Sr2TaP2 (strontium tantalum phosphide) [Ibam, #72], spin-restricted by DFT-r2SCAN => formation energy -0.92 eV/atom
Zr10O14N2Se3 [I-4m2, #119] by r2SCAN+rVV10 => calculated E_g 0.15 eV
BiMnRhSe4 (bismuth manganese rhodium selenide) [Pnma, #62] by r2SCAN+rVV10 => maximum magnetic moment on an individual atom 4.27 Bohr magnetons, magnetisation μ_0M 0.00 T, energetic preference for ferromagnetism over the lowest-lying alternative ordering -33 meV per magnetic atom
Mo2FeRu2Si (molybdenum iron ruthenium silicide) [P-6m2, #187] by DFT-r2SCAN => formation energy 0.06 eV/atom